| compound | space group | case | functional | result |
|---|---|---|---|---|
| In7MgAu4 | Amm2, No. 38 | middle dopant–dopant configuration | DFT (r2SCAN) | shortest distance between the two Mg atoms 4.598 Å |
| (100)-oriented GaIr2LaGe surface | P4/nmm, No. 129 | 6.3 Å thin film | DFT (r2SCAN) | work function 3.9 eV |